Simulation summary

zirconium silicate [No. 141], yttrium atom occupying a zirconium lattice site adjacent to a nitrogen atom occupying an oxygen lattice site, charge 0, spin 1, about Cs symmetry, nucleus: Si with 3 O at 1.58 to 1.60 Å and 1 N at 1.78 Å, 1.78 Å from the atom with the most spin by DD-PBE0 on HSE06 geometries (remark: the isotropic part lacks core polarization) → ²⁹Si a_iso 25.1 MHz, axial component b of the ²⁹Si hyperfine tensor (A∥ = a + 2b) -0.35 MHz
3C-SiC [F-43m], B on C's site next to interstitial H, 3C polytype, charge +1, spin 1/2, about C2v symmetry, nucleus: Si with 1 H at 1.72 Å, 3 C at 1.84 to 1.89 Å and 1 B at 2.03 Å, 2.03 Å from the atom with the most spin, mean of 2 alike by HSE06 hybrid DFT (remark: probably depends on the cell's size; the isotropic part lacks core polarization) → ²⁹Si a_iso 13.6 MHz, axial component b of the ²⁹Si hyperfine tensor (A∥ = a + 2b) -0.38 MHz
quartz (silica) [No. 154], potassium interstitial adjacent to a carbon atom occupying a silicon lattice site, charge 0, spin 1/2, about C1 symmetry, nucleus: Si with 4 O at 1.60 to 1.62 Å, 2.86 Å from the atom with the most spin by PBEsol on HSE06 geometries (remark: the isotropic part lacks core polarization) → ²⁹Si a_iso -48.6 MHz, axial component b of the ²⁹Si hyperfine tensor (A∥ = a + 2b) -3.43 MHz
zinc-blende Si0.5Ge0.5 [No. 216], manganese atom occupying a silicon lattice site, an ordered alloy, charge -1, spin 2, about Cs symmetry, nucleus: Si with 4 Ge at 2.39 to 2.41 Å, 3.94 Å from the atom with the most spin, mean of 2 alike by r2SCAN on HSE06 geometries (remark: may be spin-contaminated; the isotropic part lacks core polarization) → ²⁹Si a_iso -4.56 MHz, axial component b of the ²⁹Si hyperfine tensor (A∥ = a + 2b) 0.19 MHz
monoclinic ZrO2 [P21/c], Si on Zr's site next to a vacancy of O, charge -1, spin 1/2, on the O site with 3 Zr at a mean 2.09 Å, about C1 symmetry, nucleus: Si with 2 O at 1.69 to 1.72 Å and 1 Zr at 2.77 Å, part of the defect and with the most spin by r2SCAN on HSE06 geometries (remark: the isotropic part lacks core polarization) → ²⁹Si a_iso -726 MHz, axial component b of the ²⁹Si hyperfine tensor (A∥ = a + 2b) -60.1 MHz
monoclinic hafnium oxide [No. 14], silicon atom occupying a hafnium lattice site adjacent to a niobium atom occupying a hafnium lattice site, charge -2, spin 1/2, about C1 symmetry, nucleus: Si with 3 O at 1.65 to 1.70 Å, part of the defect, 3.71 Å from the atom with the most spin by r2SCAN on HSE06 geometries (remark: may be spin-contaminated; the isotropic part lacks core polarization) → ²⁹Si a_iso 1659 MHz, axial component b of the ²⁹Si hyperfine tensor (A∥ = a + 2b) 59.5 MHz
c-silicon, chromium interstitial adjacent to a substitutional zinc dopant, charge 0, spin 2, about Cs symmetry, nucleus: Si with 4 Si at 2.33 to 2.36 Å, 4.86 Å from the atom with the most spin, mean of 2 alike by r2SCAN on HSE06 geometries (remark: the isotropic part lacks core polarization) → ²⁹Si a_iso -7.64 MHz, axial component b of the ²⁹Si hyperfine tensor (A∥ = a + 2b) -0.29 MHz
sinoite (disilicon dinitride oxide), antisite nitrogen on the oxygen sublattice adjacent to a carbon atom occupying a nitrogen lattice site, charge -1, spin 1/2, about C1 symmetry, nucleus: Si with 3 N at 1.62 to 1.76 Å and 1 C at 1.82 Å, 1.82 Å from the atom with the most spin by HSE06 hybrid DFT (remark: the isotropic part lacks core polarization) → ²⁹Si a_iso 25.9 MHz, axial component b of the ²⁹Si hyperfine tensor (A∥ = a + 2b) 0.67 MHz